crystal  symmetry  method  remark  ΔEf [eV atom⁻¹]
orthorhombic TaWCN  Pmm2, orthorhombic  DFT (LDA)  doubtful: it includes the strain energy of another functional's geometry  -0.8
tetragonal Cs2PbCdBr6  P4/mmm, tetragonal  WC  doubtful: it includes the strain energy of another functional's geometry  -1.4
Rb4CuBiBr3  P-6m2  DFT-PBEsol  doubtful: it includes the strain energy of another functional's geometry  -1.0
tetragonal SmMn2AlAs  I4mm, tetragonal  DFT-PBEsol  -  -0.4